Calculations on MoCo$_{2}$B$_{4}$ (#71) with PBEsol + Boltzmann transport (remark: the same calculation in r2SCAN missed its lab check) yield an a-axis electron mean free path at 295 K, ρλ/ρ$_{ph}$ of 13.6 nm, an electron mean free path in the b direction at 295 K, as the ρλ product over the electron-phonon resistivity of 13.4 nm, a phonon-limited electron mean free path at 295 K along the c axis, calculated as ρλ divided by the phonon-limited resistivity of 15.6 nm, an a-axis electron mean free path at 295 K (current-weighted average) of 15.6 nm, a λ$_{e}$ along b (current-weighted, T = 295 K) of 15.0 nm and a current-weighted electron mean free path along the c axis at 295 K of 16.9 nm.

Calculations on the gas-phase dissociative electron attachment e⁻ + V(NtBu)I3 → V(NtBu)I2⁻ + I with r2SCAN-D4//ωB97X-D3(BJ) (remark: not checked against measurements; the double hybrid and the other functionals disagree) yield a thermochemical threshold at 0 K of 0.15 eV.

With PBEsol ΔSCF on r2SCAN geometries, we obtain for the $\mathrm{Sr_{Zr}}$–$\mathrm{Si_{Zr}}$ pair in monoclinic ZrO$_{2}$ (#14) (charge -2, atom: O with 1 Si at 1.61 Å, 1 Zr at 2.22 Å and 1 Sr at 2.43 Å, 1.6 Å from the defect) (remark: such values missed their lab check) an O 1s XPS chemical shift vs. the equivalent site in the defect-free crystal of 0.07 eV and an O 1s XPS chemical shift vs. the mean of all oxygen sites in the defect-free crystal of -0.15 eV.

Calculations on the band of the O-H stretch of weakly hydrogen-bonded OH bonded to Si (the higher in wavenumber of 2 such; 2 modes per cell) at the reacting site before the step O-H* + SiMe3(NC4H8) → O-SiMe2(NC4H8)* + CH4 on Q³ α-cristobalite SiO$_{2}$(101) surface (4.9 SiOH nm⁻²) (in-plane cell area of 1.6 nm²) with r2SCAN+rVV10 (remark: such values missed their lab check in r2SCAN+rVV10; rough for a hydrogen-bonded group) yield a Morse-estimated fundamental ν$_{01}$ of 3582 1/cm.

With r2SCAN, we obtain for diffusion of the Si self-interstitial along the coincidence interface of tetragonal MoSi2(110) with TiN(001) (matched at 6:12 surface cells, rotated by 1.7°, TiN strained by 2.7% and -3.8%) (remark: this method missed its lab check; an idealized interface) a migration barrier along [-111] of 1.14 eV, an E$_{a}$ for in-plane migration perpendicular to [-111] of 1.14 eV, a minimum migration barrier over directions, relative to the bulk value of 0.72 eV and a migration barrier in the easiest direction minus the bulk's, plus the segregation energy of -2.97 eV.

With DD-PBE0 on HSE06 geometries, we obtain for C on O's site next to S on O's site in monoclinic HfO2 (P21/c) (charge +1, spin 1/2, on the O site with 3 Hf at a mean 2.08 Å and the O site with 3 Hf at a mean 2.08 Å, about C1 symmetry, nucleus: O with 3 Hf at 2.04 to 2.27 Å, 2.71 Å from the atom with the most spin) a ¹⁷O A$_{iso}$ of -6.91 MHz, a ¹⁷O anisotropic HFCC A$_{aniso}$ (A∥ = A$_{iso}$ + 2A_aniso) of -5.27 MHz, a ¹⁷O nuclear quadrupole coupling e²Qq/h of 0.99 MHz and a Voronoi atomic spin population ρ of 0.035 electrons.

Calculations on a Zn atom (bonded to 4 O; 3.22 Å from the defect) at interstitial H (charge +1; as a hydroxyl; nearest metals Zn at 2.4 Å, Zn at 2.4 Å, Zn at 2.5 Å, In at 2.8 Å and Ga at 2.8 Å) in amorphous oxide with a metal composition of In:Ga:Zn = 1:3:6 with r2SCAN (remark: not checked against measurements; a learned potential made the glass; includes a lasting rearrangement of the glass; without the cell's charged background, about 0.2 eV higher per unit of positive charge; with the core hole its sign may differ) yield an initial-state Zn 1s core-level binding energy shift relative to the Zn average in the defect-free film of 0.45 eV and a ΔE$_{B}$(Zn 1s, initial state) with respect to the same site in the defect-free cell of 0.22 eV.

Calculations on an unsupported 6-cation-layer HfO$_{2}$ (001) slab cleaved from the antipolar Pbca phase (indexed on a 10.0 × 5.2 × 5.0 Å cell, bare, doped with 1 La for Hf and 1 interstitial H per 52 Å² cell, dopants in the middle layers) with r2SCAN+rVV10 (remark: not checked against measurements; includes a rearrangement of a face) yield a dopant formation energy with H$_{2}$O and hexagonal La$_{2}$O$_{3}$ as sources and monoclinic HfO$_{2}$ as sink of 0.393 eV per La and an unsigned change in vacuum-level step relative to the undoped film of 0.96 eV.

With RPBE//rev-vdW-DF2, we obtain for the elementary step SiH$_{2}$* → SiH* + H* at the Co/Si-terminated (110) surface of CoSi$_{2}$ (remark: not checked against measurements) a ΔE$_{rxn}$ (species adsorbed separately) of -0.40 eV.

Calculations on P63mc ZnO containing 2.6×10²¹ cm⁻³ of Mo_Zn substitutional defects (6.25% of Zn sites) (neutral dopants repeated periodically, r2SCAN lattice constants of the undoped host, site symmetry m (C$_{s}$), SOC neglected) with LAK on r2SCAN geometries (remark: the same calculation in HSE06 missed its lab check; another form is close in energy, and other methods may prefer it) yield a computed energy gap change due to doping, between the band edges of host character of -0.016 eV.

Calculations on cyclo-CH$_{2}$CH$_{2}$CHCHCH$_{2}$CHCHCH_ads at the Pt(111) surface with rev-vdW-DF2 (remark: this method missed its lab check) yield a formation energy referenced to gas-phase CH$_{4}$ and H$_{2}$ of 6.10 eV.

Calculations on the $\mathrm{Mg_{Al}}$–$\mathrm{Mg_{Al}}$ pair in alpha-Al$_{2}$O$_{3}$ (charge +1, spin 3/2, about C1 symmetry, nucleus: Mg with 6 O at 1.90 to 2.28 Å, part of the defect, 2.01 Å from the atom with the most spin) with HSE06 (remark: the ground state is unsure; the isotropic part lacks core polarization) yield an A$_{iso}$(²⁵Mg) of 1.54 MHz and an axial component b of the ²⁵Mg hyperfine tensor (A$_{∥}$ = A$_{iso}$ + 2b) of 0.15 MHz.

Calculations on the H adatom on F-precovered, Si-terminated NbSi$_{2}$(10-12) (7.8 F/nm²) (in-plane cell area 1.53 nm²) with rev-vdW-DF2 (remark: this method missed its lab check on clean surfaces; the surface itself rearranges; the layer has a lower arrangement that the search missed) yield a formation energy w.r.t. H$_{2}$ gas of -0.24 eV and a shift in adsorption energy vs. the clean surface (positive if weaker) of 0.21 eV.

With DD-PBE0 on HSE06 geometries, we obtain for the $\mathrm{V_{O}}$–$\mathrm{Zn_{Ga}}$ pair in InGaZnO$_{4}$ (#10) (Ga and Zn ordered in rows, charge 0, spin 1/2, on the O site with 2 Ga and 2 Zn at a mean 1.99 Å, about Cs symmetry, nucleus: Zn with 4 O at 1.97 to 2.12 Å, part of the defect, 3.35 Å from the atom with the most spin) (remark: this charge is never the stable one; the isotropic part lacks core polarization) an a$_{iso}$(⁶⁷Zn) of 58.3 MHz and an axial hyperfine parameter b(⁶⁷Zn) (where A∥ = a + 2b) of 3.73 MHz.

With HSE06, we obtain for substitutional N on the O site plus added H near the a-SiO$_{2}$/a-InGaZnO$_{4}$ heterointerface (interface model 2) (3.5 Å from interface 2 on the amorphous InGaZnO$_{4}$ side) (remark: one site in one model; a metastable level; the glass itself may hold the carrier; the passivant doesn't stay bonded at the defect; includes a wider rearrangement of the stack; this method missed its lab check) a thermodynamic charge-state transition energy (+2/+1) measured from the valence band top of amorphous InGaZnO$_{4}$ of 0.45 eV.

With r2SCAN on r2SCAN+rVV10 geometries, we obtain for a surface Ge atom (bonded to 3 Si, and to Si of the adsorbate; 0.5 Å below the adsorbate-free surface's top heavy atom) beside reacted SiCl4 (split into Cl3Si (on Ge) and Cl (on Si)) on clean Si$_{0.5}$Ge$_{0.5}$(100)-p(2×2) with buckled dimers (adsorbed at an areal density of 0.82/nm²) (remark: one random arrangement of the alloy; other products may be lower) a Bader effective charge of germanium in the ground state of -0.31 e and a final-state Bader charge of Ge, including the core-hole charge of -1.11 e.

With G0W0@ωB97X-D3(BJ)//ωB97X-D3(BJ), we obtain for gaseous TiH3 (name: titanium trihydride) (remark: not checked against measurements) a vertical ionization energy from occupied level 1 (counted from the HOMO, degenerate levels as one) of 9.1 eV, a vertical ionization energy from occupied level 2 (counted from the HOMO, degenerate levels as one) of 10.8 eV, a vertical ionization energy from occupied level 3 (counted from the HOMO, degenerate levels as one) of 10.8 eV, a vertical ionization energy from occupied level 4 (counted from the HOMO, degenerate levels as one) of 11.9 eV and a vertical ionization energy from occupied level 5 (counted from the HOMO, degenerate levels as one) of 12.0 eV.

With RPBE on r2SCAN geometries, we obtain for the point defect $\mathrm{Ir_{i}}$ in V$_{2}$AlC (#194) (remark: not checked against measurements) an Ir defect formation energy (reference: elemental bulk Ir) of 2.17 eV.

With r2SCAN, we obtain for an Co atom dissolved interstitially in amorphous HfAl$_{2}$O$_{5}$ (defect charge -1, E$_{F}$ at mid-gap, mean over cells (lowest-energy site in each)) (remark: not checked against measurements; a learned potential made the glass; the glass settled further in some cells) a solution energy with respect to elemental bulk Co of 4.08 eV and a solution energy relative to an isolated Co atom of -0.55 eV.

With B3LYP-D4/C-PCM, we obtain for intermediate 1 for uncatalysed aqueous hydrolysis of the Si-N bond in SiF$_{3}$-N(SiH$_{3}$)$_{2}$ (Si₃N₄ model cluster) (no further explicit waters, etchant at 1 mol/L, associative path; at this point: adduct) a Si–N distance to the leaving group of 1.701 Å, a length of the new Si-O bond of 2.121 Å and an angle θ between the newly formed bond and the bond to the leaving group (LG) of 86 deg.

Calculations on an O atom (bonded to 1 In and 3 Zn; 3.61 Å from the defect) at an O vacancy with one H 2.5 Å away (charge -1; as H on metal; the missing O was bonded to 1 In and 3 Zn; the metals nearest to the vacant site are Zn at 1.5 Å, Zn at 1.7 Å, In at 2.1 Å, Zn at 2.1 Å and Zn at 3.1 Å) in non-crystalline In-Zn oxide of metal composition In:Zn = 1:3 with r2SCAN (remark: not checked against measurements; a learned potential made the glass; it may ionize in a larger cell; metals trap two of the electrons, and in HSE06 such forms are almost never as stable as charge +1; without the cell's charged background, about 0.2 eV higher per unit of positive charge; with the core hole its sign may differ) yield an initial-state O 1s core-level binding energy shift relative to the O average in the defect-free film of 0.27 eV and a ΔE$_{B}$(O 1s, initial state) with respect to the same site in the defect-free cell of 0.07 eV.

Calculations on c-Si (Fd-3m) at a substitutional Be doping level of 3.9×10²⁰ cm⁻³ (atomic fraction 0.781%) (periodically repeated neutral dopants, lattice constants fixed at the undoped r2SCAN values, no SOC) with LAK on r2SCAN geometries (remark: the same calculation in HSE06 missed its lab check; the mass is rough, as the band is strongly mixed) yield a free-hole optical mass m$_{opt}$ of 0.422 m_0 and a ħω_p of 1.59 eV.

Calculations on SiHCl$_{3}$(ads) → SiHCl$_{2}$(ads) + Cl(ads) on iPr-dad-precovered (0.6 nm⁻²) Co/Si-terminated CoSi(100) (1.56 nm² cell, iPr-dad: 1,4-diisopropyl-1,4-diazabutadiene) with RPBE//rev-vdW-DF2 (remark: the clean surface's value is doubtful; the clean surface's cell may differ in width) yield a transition-state energy relative to that on the clean surface, both referenced to the gas phase of -0.10 eV.

With PBEsol, we obtain for the band of the S-H stretch of weakly hydrogen-bonded SH2 bonded to Zn (the higher in wavenumber of 2 such; one mode per cell) at the reacting site after the step S-H* + MoO2Cl2 → S-MoO2Cl* + HCl on zinc-blende ZnS(110) with 1 ML of H$_{2}$S (one per surface Zn), one-third dissociated into SH and H (in-plane cell area of 1.2 nm²) (remark: the product may have lower forms) a mean length of the bonds involved in the stretch of 1.378 Å.

Calculations on the dissociation step *Ru(C2H4)Cl3 → *RuCl3 + *C2H4 on the (110) facet of RuAl terminated by both Al and Ru with harmonic transition-state theory on r2SCAN+rVV10//rev-vdW-DF2 (remark: the same calculation in rev-vdW-DF2 missed its lab check on barriers; the slab's lower magnetic state isn't used) yield a log10 of the forward rate constant in s⁻¹ at 200 °C of 12.0, a log10 of the forward rate constant in s⁻¹ at 300 °C of 12.2, a log10 of the forward rate constant in s⁻¹ at 400 °C of 12.3 and a log10 k$_{b}$ (s⁻¹ per site, unit coverages) at 300 °C of 12.5.

Calculations on Al(100) slab, initially bare, with N surface coverage of 0.8 atoms per square nanometre (surface area of 1.27 nm² per cell) with rev-vdW-DF2//r2SCAN+rVV10 (remark: a rebuilt layer, which a real surface needn't reach; r2SCAN+rVV10 missed its lab check on level shifts) yield a φ of 4.42 eV and a work-function difference, modified minus unmodified surface of -0.02 eV.

With transition-state theory with Eckart tunneling on CCSD(T)//ωB97X-D3(BJ), we obtain for the homogeneous gas reaction in which SiH$_{2}$I$_{2}$ and SiCl(CH$_{3}$)$_{3}$ swap ligands to yield SiH$_{2}$ClI and SiI(CH$_{3}$)$_{3}$ (remark: not checked against measurements; its basis overbinds saddles with such heavy atoms, so the barrier is probably too low) a log10 k$_{HPL}$ at 100 °C (k in cm³/molecule/s) of -39.4, a log10 k$_{HPL}$ at 200 °C (k in cm³/molecule/s) of -34.3, a log10 k$_{HPL}$ at 300 °C (k in cm³/molecule/s) of -30.9 and a log10 k$_{HPL}$ at 400 °C (k in cm³/molecule/s) of -28.5.

With r2SCAN+rVV10, we obtain for K_Ba–V_O co-doped perovskite BaTiO$_{3}$ (2 K_Ba and 1 V_O in 8 formula units) (lowest in energy of the arrangements tried, relaxed to σ$_{ij}$ = 0, Cm space group) (remark: not checked against measurements) a normalised weight w_O at the valence band edge of 0.99, a fractional contribution of titanium to the conduction band edge of 0.81 and a fractional contribution of oxygen to the conduction band edge of 0.15.

With r2SCAN on HSE06 geometries, we obtain for the $\mathrm{S_{As}}$–$\mathrm{Ga_{As}}$ pair in ZB GaAs (charge 0, spin 1/2, about C1 symmetry, nucleus: Ga with 1 Ga at 2.37 Å and 3 As at 2.46 to 2.47 Å, 2.37 Å from the atom with the most spin) (remark: sensitive to the k-mesh; rough, as it's sensitive to the k-mesh; the isotropic part lacks core polarization; in a test radical the isotropic part was over 25% off the all-electron value) a gallium-69 contact hyperfine constant of -43.1 MHz and an axial hyperfine coupling constant b of ⁶⁹Ga (with A∥ = a + 2b) of 0.43 MHz.

With HSE06, we obtain for Cl on C's site next to N on C's site in 4H-SiC (P63mc) (4H polytype, charge -1, spin 1/2, on the hexagonal site of C and the hexagonal site of C, about C1 symmetry, nucleus: Si with 4 C at 1.88 to 1.89 Å, 2.68 Å from the atom with the most spin) a Voronoi atomic spin population ρ of 0.061 electrons, a s-orbital spin population in the atom's PAW sphere of 0.003 electrons, a p contribution to the site's PAW-sphere spin magnetisation of 0.003 electrons and a d-projected spin magnetization within the atom's PAW sphere of 0.014 electrons.

With DD-r2SCAN, we obtain for the point defect $\mathrm{Cu_{Ga}}$ in zincblende GaSb (#216) (ground-state structure at each charge state q) (remark: not checked against measurements) a (−1/−2) double acceptor level above the valence band of 0.21 eV, a shift per unit pressure of the (-1/-2) defect level measured from the valence band edge, E$_{T}$ − E$_{V}$ of 6 meV/GPa and a pressure derivative of the (-1/-2) level depth below the conduction-band minimum of 139 meV/GPa.

With HSE06-D3(BJ)//r2SCAN+rVV10, we obtain for the reaction O-H* + TiCp(NMe2)3 → O-Ti(NMe2)3* + CpH (first ligand exchange) on anatase TiO$_{2}$(001) surface hydroxylated with 4.7 singly coordinated (terminal) OH per nm² (A = 1.28 nm² per surface cell) (remark: r2SCAN+rVV10 missed its lab check on barriers; a barrierless path may exist; a lower path may exist) an E$_{TS}$ relative to separated reactants of 0.24 eV.